Calculated properties

According to r²SCAN+SOC, In substituting for Tl (6-fold site) in Nb2Tl5S4Br9 (space group C2/m) (1 in 10) (remark: doubtful: it includes the strain energy of another functional's geometry) has a substitution energy of 0.36 eV.

According to AM05, the Ni_Co defect in Al5CoSc3 (space group No. 38) (on 1 of 4 sublattice sites) (remark: doubtful: it includes the strain energy of another functional's geometry) has a substitution energy of -0.35 eV.